Calculated properties

[r2SCAN on r2SCAN+rVV10 geometries] adsorbate-free Ru(0001), Si atom (in SiH; bonded to H, and to 3 Ru of the surface) of reacted SiH3 (split into SiH (on Ru) and 2 × H (on Ru)), coverage 0.99 per nm² (remark: other products may be lower): Bader charge of Si (ground state) = 1.24 e, Bader charge of Si (with the core hole, counting its charge) = 0.18 e, adsorbate's gain of Bader electrons with the core hole (which overstates the charge transfer) = 1.72
[rev-vdW-DF2] the reaction Ir(MeCp)(cod)* → Ir(cyclo[C(CH2)CHCHCHCH])(cod)* + H* on Ir(111), cod: 1,5-cyclooctadiene (remark: this method missed its lab check): activation barrier from the adsorbed reactant = 0.61 eV, energy of the transition state relative to the gas-phase reactant = -0.69 eV
[r2SCAN meta-GGA] wurtzite Al0.67Sc0.33N with La on 16.7% of the cation sites, (0001) film at 0% biaxial strain, one quasi-random Al24Sc16La8N48 cell (remark: the same calculation in r2SCAN+rVV10 missed its lab check): electromechanical coupling kt² = 12.0 %
[r2SCAN+rVV10] Ce-doped monoclinic Hf0.5Zr0.5O2 (P21/c) with 6.25% of cation sites substituted, clamped to the polar phase's (001) plane at -3% biaxial strain, in its own lowest orientation, one quasi-random Hf15Zr15Ce2O64 cell: monoclinic angle = 97.4 degrees, volume per cation site = 33.76 Å³, mean in-plane stress (positive if tensile) = -14.3 GPa
[r2SCAN-D4/SMD//B3LYP-D4 with no outer waters and a literature proton hydration energy] reaction of [NbOCl(OH)2(H2O)2] with H⁺ and Cl⁻ in water to give [NbOCl2(OH)(H2O)2] and H2O (remark: not checked against measurements, and ωB97M-V/SMD's mean absolute error on binding constants is 8.1 log units): log10 of the equilibrium constant at 25 °C = 5.5
[DFT-LDA] antiparallel bilayer PtSe2 halfway between the AbC AcB and AbC BaC stackings, sites lettered from the bottom, anions in capitals, doped by two symmetric gates, carriers at 300 K, atoms held fixed (remark: not checked against measurements): electronic free energy relative to AbC AcB stacking with 3×10¹³ electrons per cm² = 34.99 meV per unit cell
[optB88-vdW//r2SCAN+rVV10] amorphous Al2O3 with 7.2 OH/nm², reaction MoOF4 → MoOF3* + F* at a full inhibitor layer of acetylacetone (enol) (bound by Hacac + OH* → C5H7O2* + H2O; 3.6 per nm²), less one molecule per cell,, 1.11 nm² cell (remark: not checked against measurements; from a constrained structure, not a true saddle; one patch of a glass that a learned potential made; the slab has a lower form; the true top may be higher): transition-state energy (relative to the separated reactants) = -0.93 eV, activation barrier (from the adsorbed state) = 0.30 eV, shift of the transition-state energy by the inhibitor (inhibited less uninhibited surface, each at its best site) = -0.39 eV
[ωB97M-V/SMD//B3LYP-D4 with 12 explicit outer waters] ZrF6²⁻ ion in water solution, octahedral, singlet: total intrinsic atomic orbital charge on the outer waters = -0.41 e
[r2SCAN+rVV10] tetragonal (P42/nmc) ZrO2:Ca with Ca at a cation-site fraction of 3.12% and compensating V_O at an O-site fraction of 1.56%, clamped to the polar phase's (001) plane at 0% biaxial strain, in its own lowest orientation, one quasi-random Zr31CaO63 cell: volume per cation site = 33.95 Å³, mean in-plane stress (positive if tensile) = 1.4 GPa
[rev-vdW-DF2] CH3CN/Mo(110): zero-point energy change on adsorption = 0.02 eV, net Bader charge on the adsorbate = -1.26 e, work function change on adsorption (one adsorbate per 1.12 nm²) = -0.30 eV, highest harmonic wavenumber of the adsorbate = 3005 cm-1
[LC-ωPBE-D3(BJ)/SMD//B3LYP-D4] F⁻-induced Ge-Ge bond breaking in GeH(OH)2-GeH3 (a germanium cluster model) in water, 3 further explicit waters, etchant at 1 mol/L, associative path (remark: this method missed its lab check): Gibbs energy of the reactant complex relative to the separated reactants (25 °C) = 32.3 kJ/mol, Gibbs energy of the first intermediate relative to the separated reactants (adduct, 25 °C) = 53.7 kJ/mol, Gibbs energy of the second transition state relative to the separated reactants (Ge-Ge breaks, 25 °C) = 132.9 kJ/mol, Gibbs energy of the second intermediate relative to the separated reactants (with the bond broken and a new group on the center, 25 °C) = 129.8 kJ/mol, Gibbs energy of the third transition state relative to the separated reactants (Ge-O forms, 25 °C) = 135.3 kJ/mol, Gibbs energy of the third intermediate relative to the separated reactants (with the bond broken and a new group on the center, 25 °C) = 129.1 kJ/mol
[RPBE//rev-vdW-DF2] the reaction C2H4* → CH2CH* + H* on Rh(211): activation barrier from the adsorbed reactant = 0.48 eV, energy of the transition state relative to the gas-phase reactant = -0.45 eV
[HSE06 on r2SCAN geometries] non-crystalline Ga-Zn oxide of metal composition Ga:Zn = 5:1, O atom (bonded to 2 Ga and 2 Zn; 3.51 Å from the defect) at an O vacancy (charge +2; the missing O was bonded to 3 Ga; nearest metals Ga at 2.3 Å, Ga at 2.3 Å, Ga at 2.6 Å, Ga at 2.8 Å and Ga at 3.5 Å) (remark: such values missed their lab check; a learned potential made the glass): quadrupole coupling C_Q of ¹⁷O = 3.74 MHz
[PBE0-D3(BJ)/SMD//B3LYP-D4] H2O2 + GeH(OH)2(SiH3) → H2O + Ge(OH)3(SiH3) (in water), undissociated molecules at 1 mol/L in pure water, no explicit solvent (remark: checked against only a few measurements): Gibbs energy of reaction at 25 °C = -377.8 kJ/mol
[transition-state theory on rev-vdW-DF2//r2SCAN+rVV10] bare Pt(111), ethanol adsorbed, 1.07 nm² cell, gas at 10 Pa (remark: this method missed its lab check on desorption; its electronic state is in doubt): log10 of the equilibrium fractional coverage by the intact molecule, ignoring reactions (250 °C) = -6.6
[ωB97M-V//PBE0-D3(BJ)] gaseous Mn(iPr-amd)2, iPr-amd: N,N'-diisopropylacetamidinato: ground-state spin multiplicity = 6